DFT results

Q: What does r2SCAN+rVV10//rev-vdW-DF2 give for the reaction MoH2Cp2* + O* → MoH2(cyclo[CCHCHCHCH])(Cp)* + OH* on Mo(110) precovered with 6.8 O per nm² (surface cell area 1.75 nm²) (remark: the same calculation in rev-vdW-DF2 missed its lab check on clean surfaces' barriers; an adsorbate's ring lies on the surface, and has nearly left its metal)?
A: The activation energy relative to the separately adsorbed reactants is 1.62 eV.

Q: What does HSE06 on r2SCAN geometries give for an O atom (bonded to 2 Ga and 1 Zn; 3.56 Å from the defect) at an O vacancy (charge 0; the missing O was bonded to 2 In, 1 Ga and 1 Zn; nearest metals In at 1.7 Å, In at 1.9 Å, Zn at 2.6 Å, Ga at 3.2 Å and Ga at 3.3 Å) in amorphous mixed oxide of indium, gallium and zinc in the atomic proportions 5:1:3 (remark: such values missed their lab check; a learned potential made the glass)?
A: The electric quadrupole coupling constant C_Q of the O-17 nucleus is -4.64 MHz.

Task: estimate the r2SCAN ΔSCF on r2SCAN+rVV10 geometries result for a C atom (bonded to 3 H and C; one of 3 alike) of intact adsorbed tBuCOOH on dried amorphous SiO2, with strained, exposed Si and 1.4 free OH per nm² (coverage 0.69 per nm²) (remark: not checked against measurements; one small patch, and a learned potential made the glass; the surface is metastable, as it has a lower form; at best metastable, as a reacted form is lower).
Answer: core-level C 1s binding-energy shift (relative to C bonded to 3 H and C in gaseous tBuCOOH, a mean over 3 such atoms) 0.60 eV, initial-state part of the C 1s shift (relative to C bonded to 3 H and C in gaseous tBuCOOH, a mean over 3 such atoms) 1.11 eV and final-state (screening) part of the C 1s shift (relative to C bonded to 3 H and C in gaseous tBuCOOH, a mean over 3 such atoms) -0.51 eV

Task: estimate the rev-vdW-DF2 result for the reaction N<sub>2</sub>H<sub>4</sub>* → 2 NH<sub>2</sub>* on Ir(211) precovered with 1.6 (EtCp) per nm² (surface cell area 1.82 nm²) (remark: this method missed its lab check on clean surfaces' barriers; any barrier to entering the layer is left out).
Answer: apparent activation barrier, referenced to the gas-phase reactant -1.46 eV

Q: What does HISS give for the P–Bi complex (P<sub>Ge</sub>–Bi<sub>Ge</sub>) in germanium-I (net spin moment: 0 μB for charge +2, 1 μB for charge +1) (remark: one charge is never the lowest (negative U); the pair isn't bound at some charges; such values missed their lab check)?
A: The energy released on relaxing charge state +2 from the equilibrium geometry of charge state +1 to its own is 0.27 eV, the mean number of phonons emitted (Huang–Rhys factor) on relaxing in charge state +2 from the charge +1 geometry is 15, the effective harmonic phonon energy of the q = +2 potential energy curve in the +2/+1 configuration coordinate diagram is 17 meV, the effective harmonic phonon energy of the q = +1 potential energy curve in the +2/+1 configuration coordinate diagram is 13 meV and the PL FWHM (0 K, hole capture, initial charge +1) is 0.17 eV.

Task: estimate the RPBE ΔSCF on r2SCAN+rVV10 geometries result for a C atom (in C9H15Pt; bonded to H, 2 C and Pt, and to Pt of the surface; one of 2 alike) of the adsorbed product of the step Pt(MeCp)Me3 → C9H15Pt* + H* (Pt(MeCp)Me3 dissociates at a C-H bond of the ring's methyl) on bare Pt(111) surface (areal coverage of 0.94 per square nanometer) (remark: not checked against measurements; the program warned about the relaxation's electronic state; the product may have lower forms).
Answer: core-level C 1s binding-energy shift (relative to C bonded to H, 2 C and Pt in gaseous Pt(MeCp)Me3, C-C 1.43 Å, C-Pt 2.33 Å, after adding the adsorbate-free surface's work function) 0.09 eV

Task: estimate the r2SCAN+rVV10 result for the ligand transfer F* + SOCl2 → Cl* + SOFCl, which hands Cl to a top Zn atom (originally bonded to 5 F) on ZnF<sub>2</sub>(110) slab (1.65 nm² surface cell) (remark: this method missed its lab check on barriers; a lower path may exist).
Answer: activation energy from the adsorbed state 0.86 eV, energy of the TS referenced to the separated reactants -0.28 eV and backward barrier from the adsorbed product state 0.24 eV

Task: estimate the DD-PBE0 on HSE06 geometries result for a Co atom occupying a Ti lattice site (Co<sub>Ti</sub>) in rutile titanium dioxide (P4<sub>2</sub>/mnm) (charge +2, spin 3/2, about Cs symmetry, nucleus: Co with 6 O at 1.81 to 1.91 Å, part of the defect, 1.83 Å from the atom with the most spin) (remark: a lower, rearranged state exists).
Answer: local spin population from Voronoi analysis 0.624 electrons

Task: estimate the HSE06 on r2SCAN geometries result for the recoil ejection of SiCl from the surface of Si<sub>0.5</sub>Ge<sub>0.5</sub>(100)-(2×1) with one H per dimer atom and 0.8 Cl per nm² substituted for H (entire SiCl fragment knocked perpendicularly away from the surface, initially held by 3 Si–Ge bonds with its Si atom 1.94 Å lower than the highest atom, lateral cell area 1.22 nm², 0 K) (remark: not checked against measurements).
Answer: frozen-geometry removal energy E<sub>rem</sub> of neutral SiCl 5.92 eV

Task: estimate the rev-vdW-DF2 result for Cu at one N site 0.8 Å deep in the N-terminated ε-TaN(10-11) slab (Cu moves off-site on relaxation) (remark: this method missed its lab check on pure metals).
Answer: energy to substitute Cu for N, with Cu from Cu(s) and N released as gaseous NH<sub>3</sub> minus 3/2 H<sub>2</sub> 2.02 eV and energy of segregation from the corresponding site 4.8 Å deep to this site (negative if favorable) -4.67 eV

Task: estimate the r2SCAN result for the C–Ge complex (C<sub>i</sub>–Ge<sub>C</sub>) in cubic carbon (Fd-3m) (ground-state structure at each charge state q).
Answer: lowest principal value of the elastic dipole tensor for q = +1, E<sub>F</sub> = E<sub>VBM</sub> (positive = expansive) 41.7 eV, median eigenvalue of P<sub>ij</sub> for q = +1 and E<sub>F</sub> = E<sub>v</sub> (positive = lattice expansion) 52.0 eV and highest principal component of the elastic dipole tensor, P<sub>max</sub> (charge state +1, Fermi level at the valence band maximum, positive for expansion of the host) 88.0 eV

Q: What does HSE06 on r2SCAN+rVV10 geometries give for a bilayer of SnSSe (S-Sn-Se from the bottom) in AbC AcB stacking (stacking listed bottom to top, anions in uppercase) (remark: not checked against measurements)?
A: The theoretical E<sub>g</sub> is 1.40 eV.

Q: What does HISS give for As on Si's site near the interface of SiO2 on Si0.75Ge0.25(001) strained to Si (1.2 Å into the amorphous SiO2 from interface 1, at a site bonded to 4 O, Fermi level at the VBM of Si0.75Ge0.25, against grey As and Si) (remark: one site in one model; includes a wider rearrangement of the stack; the defect moves or rebonds away from this site; not checked against measurements)?
A: The formation energy of the -1 charge state is 6.38 eV.

Q: What does RPBE ΔSCF on r2SCAN+rVV10 geometries give for a Co atom (bonded to 10 C) of intact adsorbed CoCp2 on bare Ru(0001) surface (areal coverage of 0.99 per square nanometer) (remark: its lab check passed, but had no case like this; may be in another magnetic state; its calibration, in a metal, may not carry over; less sure for a transition metal in a compound)?
A: The Co 2p3/2 core-level binding energy relative to E<sub>F</sub> (calibrated against one experimental peak) is 778.26 eV.

Task: estimate the r2SCAN molecular dynamics result for the recoil ejection of Zr from the surface of hydroxylated (-111) surface of monoclinic ZrO<sub>2</sub> with 4.5 bridging OH per nm² (momentum imparted along the outward normal to Zr lying 2.05 Å below the uppermost atom and held to the surface by 6 Zr-O bonds, 1.33 nm² surface cell at 0 K) (remark: not checked against measurements; the free atom's calculated spin isn't the real one's).
Answer: kinetic energy left in the outward centre-of-mass motion of ZrO<sub>2</sub> once free of the surface, estimated for a recoil of 24.27 eV 1.07 eV, kinetic energy left in the outward centre-of-mass motion of ZrO<sub>2</sub> once free of the surface, estimated for a recoil of 26.88 eV 3.09 eV and kinetic energy left in the outward centre-of-mass motion of ZrO<sub>2</sub> once free of the surface, estimated for a recoil of 33.11 eV 8.07 eV

Task: estimate the PBEsol on HSE06 geometries result for the Pt–Bi complex (Pt<sub>Si</sub>–Bi<sub>Si</sub>) in diamond cubic silicon (charge 0, spin 1/2, about Cs symmetry, nucleus: Si with 3 Si at 2.34 Å and 1 Bi at 2.63 Å, 4.43 Å from the atom with the most spin) (remark: the ground state is unsure).
Answer: local spin population from Voronoi analysis 0.062 electrons

Q: What does r2SCAN give for an O atom (bonded to 2 Ga and 1 Zn at 1.84 to 1.85 Å) in amorphous gallium-zinc oxide (2:1 Ga:Zn) (non-defective cell, melt-quench realization 8) (remark: such values missed their lab check; a learned potential made the glass)?
A: The electric quadrupole coupling constant C_Q of the O-17 nucleus is 5.16 MHz and the electric field gradient asymmetry parameter is 0.34.

Task: estimate the r2SCAN result for interstitial H near the interface of nitrided SiO<sub>2</sub> on 4H-SiC(11-20) (1.4 Å into the amorphous SiO2 from interface 1, bonded to 1 N at charge +1, bonded to 1 Si at charge -1, Fermi level at the VBM of 4H-SiC, against H2 molecules) (remark: one site in one model; its depth differs with its charge; not checked against measurements).
Answer: formation energy of the +1 charge state -1.00 eV

Task: estimate the r2SCAN result for cleavage along the (10-10) plane of hexagonal Al<sub>3</sub>Ir (P6<sub>3</sub>/mmc) (structure type Na<sub>3</sub>As, split-plane cut, Al-terminated on both cleaved faces).
Answer: longitudinal elastic constant normal to the plane 272 GPa

Task: estimate the r2SCAN+rVV10 result for a surface Si atom (bonded to 3 N, and to C of the adsorbate; 0.3 Å above the adsorbate-free surface's top heavy atom) beside reacted aniline (split into C6H6N (on Si) and H (on N)) on bare β-Si3N4(10-10) (coverage 0.76 per nm²) (remark: other products may be lower).
Answer: Si-N bond length (min) 1.67 Å, max. Si-N bond distance 1.71 Å and surface–adsorbate Si–C bond length 2.15 Å

Q: What does HSE06 on r2SCAN geometries give for an H atom (neighbours Ga at 1.68 Å (which has 2 O), Ga at 1.85 Å (4 O); nearest O at 2.33 and 2.52 Å) at an O vacancy with one H 2.7 Å away (charge -1; as H on metal; the missing O was bonded to 1 In, 1 Ga and 1 Zn; the metals nearest to the vacant site are In at 1.3 Å, Ga at 1.6 Å, Zn at 2.7 Å, In at 3.1 Å and Ga at 3.4 Å) in amorphous InGaZnO4 (cooled at 270 K/ps) (remark: such values missed their lab check, which had only other elements; a learned potential made the glass; metals trap two of the electrons, and in HSE06 such forms are almost never as stable as charge +1)?
A: The NQCC C_Q for ²H is 0.072 MHz and the electric field gradient asymmetry parameter is 0.14.

Q: What does HSE06 give for a Cu atom occupying a Zr lattice site (Cu<sub>Zr</sub>) in ordered Hf<sub>0.5</sub>Zr<sub>0.5</sub>O<sub>2</sub> (Cmmm) (remark: less sure for a partly filled d or f shell; the host's gap may be too narrow; this method missed its lab check)?
A: The trap level E<sub>t</sub> − E<sub>v</sub> (3-/2-) is 3.96 eV and the trap depth E<sub>c</sub> − E<sub>t</sub> (3-/2-) is 1.40 eV.

Q: What does harmonic transition-state theory on optB88-vdW//rev-vdW-DF2 give for CH<sub>3</sub>OH(ad) → CH<sub>2</sub>OH(ad) + H(ad) on EtCp/Rh(111) (EtCp precoverage 1.9 × 10¹⁴ cm⁻²) (surface cell area 1.57 nm²) (remark: the same calculation in rev-vdW-DF2 missed its lab check on clean surfaces' barriers)?
A: The log10 of the rate constant of the forward reaction in s⁻¹ at 200 °C is 2.2, the log10 of the rate constant of the forward reaction in s⁻¹ at 300 °C is 3.9, the log10 of the rate constant of the forward reaction in s⁻¹ at 400 °C is 5.1, the log₁₀(k_−1/s⁻¹), reverse step, per site with θ = 1 for each reacting adsorbate, T = 300 °C is 5.2 and the log₁₀ of the reaction probability per gas-surface collision at 300 °C, without blocking by the layer is -5.8.

Q: What does collision-limit rate theory on ωB97M-V//ωB97X-D3(BJ) give for the ligand redistribution YCl<sub>3</sub>(g) + Al(C<sub>2</sub>H<sub>5</sub>)<sub>3</sub>(g) → Y(C<sub>2</sub>H<sub>5</sub>)Cl<sub>2</sub>(g) + Al(C<sub>2</sub>H<sub>5</sub>)<sub>2</sub>Cl(g) (remark: not checked against measurements; no saddle was found, and the real rate may be far lower; the pair may be trapped as a complex)?
A: The log10 of an upper limit on the reaction probability per collision at 100 °C in the high-pressure limit is -6.0, the log10 of an upper limit on the reaction probability per collision at 200 °C in the high-pressure limit is -4.5, the log10 of an upper limit on the reaction probability per collision at 300 °C in the high-pressure limit is -3.6 and the log10 of an upper limit on the reaction probability per collision at 400 °C in the high-pressure limit is -2.9.